Computed values

r²SCAN with semicore states gives an O atom (bonded to 3 Ga at 1.78 to 1.96 Å) in amorphous InGaZnO4 (cooled at 270 K/ps) (defect-free, quenched sample 7) (remark: such values missed their lab check; a learned potential made the glass) an oxygen-17 quadrupolar coupling C_Q of 4.76 MHz.
transition-state theory on HSE06-D3(BJ)//r²SCAN+rVV10 predicts that the reaction [C4H7O2]* + MoCl5 → Cl* + [C4H7O2]MoCl4 at a full inhibitor layer of butanoic acid (bound by nPrCOOH + OH* → C4H7O2* + H2O; 3.4 per nm²) on amorphous SiO2 with 4.1×10¹⁴ OH/cm² (supercell area 1.45 nm², p_gas = 10 Pa) (remark: not checked against measurements; an unconfirmed saddle; one patch of a glass that a learned potential made; the slab has a lower form; with estimated vibrations) has an Arrhenius activation energy of the reaction from the adsorbed state at 400 °C of 2.11 eV, a log k (base 10, k in s⁻¹) for the surface reaction from the adsorbed state at 400 °C of -2.6, a base-10 logarithm of the reverse rate coefficient in s⁻¹ at 400 °C of 0.1 and a log10 of the probability of reaction per gas-surface collision at 400 °C of -10.7.
optB88-vdW//rev-vdW-DF2 gives the dissociation of adsorbed CHCCHCCCHCHO into adsorbed CHCCHCCCHCO and H on Ru(10-11) (remark: the same calculation in rev-vdW-DF2 missed its lab check) an ETS − EIS, with the adsorbed reactant as initial state of 0.20 eV and a transition-state energy relative to the gas-phase reactant of -7.02 eV.
HSE06-D3(BJ)//r²SCAN+rVV10 gives the etch step (*Si)2(*SiH)Si(NH2) + H2O(g) → (*Si)2Si(NH2)(OH) + *SiH2 (H2O breaking the Si-Si dimer bond) on Si(100)-(2×1):H with one H per dimer atom (periodic slab with a lateral area of 1.18 nm²) (remark: its k-points omit Γ, so the gap may be too wide) a computed band gap of the thin slab before the reaction step, including surface states of 2.10 eV, an E_HOMO − E_vac of the slab before reaction of -5.23 eV, an energy of the lowest unoccupied state of the initial slab, referenced to vacuum of -3.12 eV, a computed thin-slab bandgap (transition state, surface states included) of 2.12 eV and a computed electronic gap of the thin slab model with surface-bound products, counting surface states of 2.15 eV.
r²SCAN on r²SCAN+rVV10 geometries gives an O atom (bonded to Ru) of intact adsorbed RuO4 on bare Mo(110) slab (adsorption density 0.89 nm⁻²) (remark: partly dissociated, with a bond stretched by over 18%; at best metastable, as a reacted form is lower) a Q_Bader of O (ground state) of -0.62 e.
ωB97X-D3(BJ) predicts that gaseous Sn(O)H⁺ (singlet, rearranged, cation of: hydridooxotin) has a harmonic frequency 1 of 4 (lowest to highest) of 72 cm^-1, a harmonic frequency 2 of 4 (lowest to highest) of 88 cm^-1, a harmonic frequency 3 of 4 (lowest to highest) of 778 cm^-1 and a harmonic frequency 4 of 4 (lowest to highest) of 3904 cm^-1.
optB88-vdW//rev-vdW-DF2 gives atomic F adsorbed on Al-terminated RuAl(100) precovered with 9.3 Al per nm² (simulation cell of 1.07 nm² in the surface plane) (remark: the same calculation in rev-vdW-DF2 missed its lab check on clean surfaces) an adsorption energy (negative values indicate binding) of -5.53 eV and a change in adsorption energy relative to the clean surface (positive = weaker binding) of 0.43 eV.